At the DFT-LDA level, Hg₂Ge₂Sb₃P (No. 5) shows a DOS near E_F (about ±0.2 eV) of 0.067 states/eV per atom.

At the HSE06 hybrid DFT level, InTa₂ (No. 139) shows a B_0 of 155 GPa.

According to HISS, Cu₃Au₄Mn₂ (No. 12) has a total magnetic moment per atom of 1.03 Bohr magnetons per atom.

At the PBEsol+DMFT level, Fe₆MoTi₅ (No. 71) (+1.2% uniaxial deformation along [100]) shows a maximum dynamically screened moment of a d shell in the paramagnetic state of 0.453 μ_B, a maximum instantaneous local moment of a d shell of 1.773 μ_B and a quasiparticle mass renormalization of 1.517.